PET-OMat-S (machine-learned potential) gives tetragonal Pd5CuSn4 [P4/mmm] a bulk modulus of 104 GPa.
SevenNet-0 (machine-learned potential) gives monoclinic Li2SnTe3 [Cc] a bulk modulus of 18 GPa.
PET-MAD-S 1.6 (machine-learned potential) gives HfTi4N5 [I4/mmm] a bulk modulus of 243 GPa.
BLYP+D3 predicts that trigonal GeGaBiSe [P3m1] (remark: doubtful: it relaxed to a cell whose proportions differ from the given one's by over 8%) has a bulk modulus of 32 GPa.
DFT-PBEsol gives LuRu2BP [Cmcm] a bulk modulus of 204 GPa.
MACE-MPA-0 (machine-learned potential) gives TiMo2AlC2 MAX phase a bulk modulus of 222 GPa.
DFT-PBEsol predicts that tetragonal HgCu8 [I4/mmm] has a bulk modulus of 155 GPa.
SevenNet-0 (machine-learned potential) predicts that tetragonal Ti5SnSi2 [I4/mcm] has a bulk modulus of 112 GPa.
DFT-PBEsol gives cubic ordered Mg0.25Zn0.75Te [P-43m] a bulk modulus of 45 GPa.
As measured, NbO2 (tetragonal, I41/a) has a bulk modulus of 234.55 GPa (298 K, isothermal, Hill average from single-crystal constants, ultrasonic pulse). PET-OMat-S (machine-learned potential) gives cubic NbO2 (niobium dioxide) [Fm-3m] a bulk modulus of 268 GPa.
PET-OMAD-S (machine-learned potential) gives hexagonal BaMgGa4 [P6/mmm] a bulk modulus of 43 GPa.
DFT-r2SCAN predicts that trigonal RuCoCu2Al6 [P3m1] has a bulk modulus of 135 GPa.